Calculated properties

A Hf atom (bonded to 4 I, and to 4 Cu of the surface) of intact adsorbed HfI4 on bare Cu(111) slab (coverage 1.14 per nm²) was studied in r2SCAN+rVV10, where its shortest bond length Hf-I equals 2.83 Å, its longest bond length Hf-I equals 2.91 Å, its shortest bond length Hf-Cu (to the surface) equals 2.39 Å, its longest bond length Hf-Cu (to the surface) equals 3.24 Å and its height above the adsorbate-free surface's top heavy atom equals 2.1 Å.